Computed values

Compound & Space group & Case & Functional & Remark & Result \\
\hline
C$_{20}$H$_{10}$Cl$_8$O$_4$ & P$\bar{1}$ & - & TASK & - & directional harmonic mean hole mass ⟨1/m$_h$*⟩⁻¹ 2.681 m_0 \\
MgCd$_2$Se$_3$ & P3m1 & - & r²SCAN & - & directional harmonic mean hole mass ⟨1/m$_h$*⟩⁻¹ 0.338 m_0 \\
La$_2$TiGeO$_7$ & Cmc2$_1$ & +3% shear, axes [001] and [100] & r²SCAN & doubtful & directional harmonic mean hole mass ⟨1/m$_h$*⟩⁻¹ 4.674 m_0 \\
CCl2F2 & Fdd2 & at 1 GPa & rev-vdW-DF2 & doubtful: two programs disagree under rev-vdW-DF2 & directional harmonic mean hole mass ⟨1/m$_h$*⟩⁻¹ 6.472 m_0 \\
NaLi$_2$Rh$_3$Te$_6$ & R$\bar{3}$ & - & r²SCAN & doubtful: the gap is so narrow that the bands may be inverted & directional harmonic mean hole mass ⟨1/m$_h$*⟩⁻¹ 0.525 m_0 \\
CClN & Pmmn & at 4.5 gigapascals & rVV10 & doubtful & directional harmonic mean hole mass ⟨1/m$_h$*⟩⁻¹ 1.791 m_0 \\
ordered Sn$_{1.5}$Ge$_{1.5}$Cl$_8$ & P1 & uniaxial ε_[100] = +4.5%, ε$_⊥$ = 0 & rVV10 & - & directional harmonic mean hole mass ⟨1/m$_h$*⟩⁻¹ 1.378 m_0; strain energy 4.890 meV atom⁻¹; stress along the uniaxial loading direction (positive for tension) 1.224 GPa \\
ordered Zn$_{0.375}$Cd$_{0.625}$S & Pm & - & r²SCAN & - & directional harmonic mean hole mass ⟨1/m$_h$*⟩⁻¹ 0.450 m_0 \\
C8H12 & C2/c & at 2 GPa & TASK & - & directional harmonic mean hole mass ⟨1/m$_h$*⟩⁻¹ 4.220 m_0 \\
CuV2O6 & P-1 & - & HISS & doubtful & directional harmonic mean hole mass ⟨1/m$_h$*⟩⁻¹ 2.750 m_0 \\
C$_{10}$H$_{24}$N$_2$O$_4$ & C2/m & - & LDA & - & directional harmonic mean hole mass ⟨1/m$_h$*⟩⁻¹ 3.924 m_0 \\
gallium diiodide (GaI$_2$) & Cm & - & optB88-vdW & doubtful & directional harmonic mean hole mass ⟨1/m$_h$*⟩⁻¹ 1.170 m_0 \\
bismuth antimonate (BiSbO$_4$) & Cmmm & - & PBEsol & - & directional harmonic mean hole mass ⟨1/m$_h$*⟩⁻¹ 0.677 m_0; median of the optical transition energies 5.555 eV \\
Mg3Sc2O6 & R3m & - & LMBJ & - & directional harmonic mean hole mass ⟨1/m$_h$*⟩⁻¹ 1.886 m_0 \\
t-lanthanum vanadate & - & - & TPSS & doubtful & directional harmonic mean hole mass ⟨1/m$_h$*⟩⁻¹ 1.561 m_0 \\
C$_2$I$_4$O$_2$Pt$_2$ & C2/c & (001)-plane biaxial strain: -2.25%, cell clamped out of plane & optB88-vdW & doubtful & directional harmonic mean hole mass ⟨1/m$_h$*⟩⁻¹ 2.066 m_0 \\